Compound, Symmetry, Case, Method, Remark, Result
ionizing collision of an electron with a free OsOCl₂ molecule producing OsCl₂ + O⁺ + 2e, -, -, r2SCAN-D4//ωB97X-D3(BJ), not checked against measurements, thermochemical threshold Eth(0 K) 19.91 eV
Mo(acac)3 on Mo(110), -, acac: acetylacetonate, rev-vdW-DF2, this method missed its lab check on binding energies, "ΔG_ads (harmonic approximation, 200 °C, 10 Pa) -5.06 eV; ΔG_ads (harmonic approximation, 300 °C, 10 Pa) -4.64 eV; ΔG_ads (harmonic approximation, 400 °C, 10 Pa) -4.23 eV"
bixbyite In₂O₃, -, "vacancy on the In sublattice adjacent to a H interstitial defect, charge -2, C1 symmetry, local vibrational mode: the 3rd highest of 3, a bend or wag of H across its bond to O", RPBE at r2SCAN's lattice, -, harmonic wavenumber ν̃ 821 cm-1
B20 CoSi(001)/O/B20 CoSi(001) junction with 2.6 O atoms/nm², -, "listed from the bottom up, close-packed rows parallel", LDA + Landauer transport, "the same calculation in r2SCAN missed its lab check on sharp joins of pure metals; an idealized interface; may not be converged; sensitive to the cell, as the crystal has few channels; its magnetic state is unsure", spin-up channel area-specific resistance 40.2 fΩ m²; spin-down channel area-specific resistance 46.1 fΩ m²
amorphous GaZnO_x (Ga/Zn = 1/2), -, "H atom (nearest O at 0.977 and 2.46 Å; its O has Ga at 1.91 Å (which has 4 O), Zn at 1.99 Å (4 O), Zn at 2.46 Å (5 O)) at interstitial H (charge 0; as a hydroxyl; nearest metals Ga at 2.4 Å, Zn at 2.5 Å, Ga at 2.6 Å, Zn at 2.7 Å and Zn at 2.8 Å)", DFT (r2SCAN), a learned potential made the glass; this form is never the stable one in HSE06, s-channel spin population in the atom's projector augmented-wave sphere -0.002 electrons
the gas-phase protolysis TaCl5 + (CH3)3CNH2 → Ta((CH3)3CNH)Cl4 + HCl, -, -, transition-state theory with Eckart tunneling on ωB97M-V//ωB97X-D3(BJ), this method missed its lab check on rates, decadic logarithm of the fraction of reactive collisions in the infinite-pressure limit at 100 °C -9.9; decadic logarithm of the fraction of reactive collisions in the infinite-pressure limit at 200 °C -9.0; decadic logarithm of the fraction of reactive collisions in the infinite-pressure limit at 300 °C -8.4; decadic logarithm of the fraction of reactive collisions in the infinite-pressure limit at 400 °C -8.0
gaseous GeCl3(NEt2)⁺, -, "doublet, cation of: trichloro(diethylamino)germane", ωB97X-D3(BJ), the ion is at best metastable, q_Hirshfeld(Ge) 0.50 e; q_Hirshfeld per Cl atom -0.03 e; sum of Hirshfeld atomic charges over the diethylamido ligand 0.58 e; Hirshfeld spin on Ge 0.03; Hirshfeld spin on each Cl 0.02; NEt2 Hirshfeld spin population 0.95
gas-phase dissociative electron attachment e⁻ + NiCp → Ni + Cp⁻, -, -, ωB97M-V//ωB97X-D3(BJ), not checked against measurements, thermochemical threshold Eth(0 K) 1.15 eV
low-density a-InGaZnO₄ (ρ = 5.53 g/cm³), -, "O atom (bonded to 1 In, 2 Ga and 1 Zn at 1.87 to 2.59 Å), defect-free, quenched sample 8", DFT (r2SCAN), such values missed their lab check; a learned potential made the glass, ¹⁷O quadrupole coupling constant (C_Q) 4.03 MHz; EFG asymmetry parameter η 0.29
amorphous HfO₂ at zero adsorbate coverage, -, "ligand transfer O* + Hacnac → O-H* + acnac* (acnac = 4-iminopent-2-en-2-olate), which hands acnac to a top Hf atom (originally bonded to 5 O), 1.19 nm² cell", transition-state theory on HSE06-D3(BJ)//r2SCAN+rVV10, not checked against measurements; one patch of a glass that a learned potential made, "log10 k (k in s⁻¹) at 150 °C, starting from the adsorbed state 9.6; log10 k (k in s⁻¹) at 250 °C, starting from the adsorbed state 10.2; log10 k (k in s⁻¹) at 350 °C, starting from the adsorbed state 10.6"
CaF2, Fm-3m, "vanadium (V, which isn't a vacancy) on Ca's site", G0W0@r2SCAN + r2SCAN relaxation energies, less sure for a partly filled d or f shell; an unsure finite-size correction; the carriers may be the host's own; a charge may not be stable; the host's gap may be too narrow; not converged with the cell's size; not checked against measurements, (+3/+2) level relative to the valence band maximum 2.26 eV
Ag₂As₂Ba, #139, r2SCAN structure, HSE06 + Boltzmann transport with a constant relaxation time, the same calculation in r2SCAN missed its lab check on Hall coefficients for a constant mean free path; the mean Hall coefficient's sign depends on the scattering that is assumed, ordinary Hall coefficient R0 at 295 K in a weak field parallel to a (negative for electron-like carriers) 30.0 ×10⁻¹⁰ m³/C; weak-field ordinary Hall constant at 295 K for a c-axis field (positive if hole-like) 0.392 ×10⁻¹⁰ m³/C; directionally averaged low-field Hall coefficient R0 at T = 295 K 20.2 ×10⁻¹⁰ m³/C
gas-phase ion-pair formation e⁻ + InCpCl2 → InCl2⁻ + Cp⁺ + e⁻, -, -, PBE0-D3(BJ)//ωB97X-D3(BJ), not checked against measurements, thermochemical threshold Eth(0 K) 7.16 eV
interstitial O in amorphous In-Ga oxide (In:Ga = 1:1), -, "at a site where it rests at charge 0 as a peroxide ion, with O bonded to Ga at 1.92 Å, Ga at 2.08 Å, In at 2.56 Å, and O bonded to Ga at 2.07 Å, In at 2.12 Å", DFT (r2SCAN), "a learned potential made the glass; not checked against measurements, and a related check on crystals missed; the RPA puts such levels lower in energy; one site in one model", (0/-2) level's depth below the conduction band minimum 0.58 eV
PdY, #63, "r2SCAN structure, axes a < c < b", DFT (r2SCAN), -, areal ballistic conductance for transport normal to the (001) plane 0.739 ×10¹⁵ S/m²; areal ballistic conductance for transport normal to the (100) plane 0.565 ×10¹⁵ S/m²; areal ballistic conductance for transport normal to the (010) plane 0.405 ×10¹⁵ S/m²; areal ballistic conductance for transport normal to the (110) plane 0.569 ×10¹⁵ S/m²; areal ballistic conductance for transport normal to the (101) plane 0.687 ×10¹⁵ S/m²; areal ballistic conductance for transport normal to the (011) plane 0.695 ×10¹⁵ S/m²
one Al atom adsorbed on Si(111) with each topmost Si atom capped by a single Cl, -, -, HSE06+D3(BJ)//r2SCAN+rVV10, the same calculation in r2SCAN+rVV10 missed its lab check on metal adatoms; the program warned about an electronic state; may depend on the cell and k-mesh, atomic adsorption energy with respect to the isolated atom (negative means binding) -1.643 eV
"hexafluorobutadiene adsorbed on hydroxylated bixbyite Y2O3(111), with 3.1 bridging OH per nm²", -, "coverage 0.52 per nm², intact", r2SCAN+rVV10, "at best metastable, as a reacted form is lower in r2SCAN+rVV10", "Bader charge on the adsorbate (net, positive for electron loss) -0.34 e; adsorption-induced vacuum level shift 0.66 eV"
S-site Ni in free-standing 2H-WS₂ single layer, -, -, rev-vdW-DF2, such values missed their lab check, (0/-1) level relative to the valence band maximum 1.88 eV; (0/-1) level's depth below the conduction band minimum -0.02 eV; defect level ε(0/-1) with respect to the vacuum level -4.05 eV
wurtzite AlN with Lu on 16.7% of the cation sites, -, "(0001) film at -3% biaxial strain, one quasi-random Al40Lu8N48 cell", DFT (LDA), not checked against measurements, "ε11^S (static, ⊥ c) 8.69; εzz (static, z ∥ c) at constant strain 10.18"
gas-phase dissociative electron attachment e⁻ + Si(CH2SiMe3)F3 → Si(CH2SiMe3)F2⁻ + F, -, -, r2SCAN-D4//ωB97X-D3(BJ), not checked against measurements, thermochemical threshold Eth(0 K) 5.37 eV
OZr₃, #155, r2SCAN structure, DFT (r2SCAN), -, average Fermi velocity 2.53 ×10⁵ m/s
intermediate in the aqueous oxidation of the Si-C bond of Si(OH)3-CH2SiH3 (a cluster model of SiC or SiCO) by H2O2 with F⁻, -, "3 further explicit waters, etchant at 1 mol/L, its parts already together, multistep oxidation; at this point: adduct", ωB97M-V/SMD//B3LYP-D4, -, Si-C WBO (bond to leaving group) 0.73; IAO atomic charge at the Si centre 1.77 e; IAO atomic charge on the departing C atom -1.11 e
neutral V atom interacting with a neutral Ba atom in vacuum, -, "lowest electronic state found, relative to the separate atoms", scalar-relativistic ωB97M-V, not checked against measurements, interaction energy at a separation of 0.3 Å 8044.6 eV; interaction energy at a separation of 0.35 Å 5439.9 eV; interaction energy at a separation of 0.4 Å 3839.9 eV; interaction energy at a separation of 0.45 Å 2776.7 eV; interaction energy at a separation of 0.5 Å 2009.4 eV; interaction energy at a separation of 0.6 Å 1088.2 eV
C, #227, substitutional Mn atom, r2SCAN with HSE06 band edges, this method missed its lab check, "maximum stable charge state, q_max 1 e; minimum stable charge q_min -1 e"
"initially bare m-ZrO₂(1̄11) at an oxygen replacement density of 1.5 nm⁻², with 2 F taking the place of each O", -, "removal of one surface atom as ZrF4(g), 1.33 nm² cell", RPBE//r2SCAN+rVV10, not checked against measurements; an upper bound, "E_removal (easiest site found, any ligands from the surface) 4.02 eV"
dissociative electron attachment to gas-phase TiCl₄(OH₂) producing TiCl₄⁻ and H₂O, -, -, r2SCAN-D4//ωB97X-D3(BJ), not checked against measurements, thermochemical threshold Eth(0 K) -2.12 eV
AsNb, #109, "freestanding (001) thin film (t = 0.59 nm), 4 atomic layers, unlike faces with the top one Nb-terminated, with 8.3 F atoms/nm² adsorbed in an ordered layer on the top face", PBEsol on rescaled r2SCAN geometries, functionals differ widely on its moments, DOS at EF per conductor atom 0.700 states/(eV atom)
Pca2₁ ZrO₂ with La on 6.25% and Nb on 6.25% of the cation sites, -, "(001) film at +2% biaxial strain, one quasi-random Zr28La2Nb2O64 cell, single domain, axis 1 the long one and 3 along the polarization as counted from fluorite", DFT (LDA), not checked against measurements, "piezoelectric strain coefficient d33,f of a clamped thin film, normal to the film plane -8.20 pm/V"
amorphous form of Ga₂O₃, -, "O atom (bonded to 3 Ga at 1.85 to 2.06 Å), defect-free, quenched sample 1", DFT (r2SCAN), such values missed their lab check; a learned potential made the glass, ¹⁷O quadrupole coupling constant (C_Q) 5.21 MHz; EFG asymmetry parameter η 0.45
zinc blende GaP, #216, "W dopant on a Ga site, in its lowest form at each charge", DFT (r2SCAN), not checked against measurements, "defect relaxation volume in charge state +1 at EF = E_VBM 4.8 Å^3; relaxation volume for q = +1, EF at the CBM 1.7 Å^3; rate of change of the formation energy with equibiaxial tensile strain in (001), charge +1, Fermi level at the top of the valence band -30 meV/%; strain sensitivity of the charged-state formation energy at the VBM, q = +1, uniaxial tensile stress along [110], signed per unit tensile strain -15 meV/%"
gas-phase reaction TaCl5(thf) → TaCl5 + THF, -, thf: tetrahydrofuran, a collision-limit estimate on PBE0-D3(BJ), not checked against measurements, "maximum possible log10 k∞ at 200 °C, k∞ in s⁻¹ 8.3; maximum possible log10 k∞ at 300 °C, k∞ in s⁻¹ 10.1; maximum possible log10 k∞ at 400 °C, k∞ in s⁻¹ 11.3"
polar orthorhombic HfO₂ (space group 29) with cation-site Al at 6.25% and compensating O vacancies on 1.56% of the O sublattice, -, "stress-free, one quasi-random Hf30Al2O63 cell", DFT (PBEsol), not checked against measurements, orientationally averaged ε∞ 5.03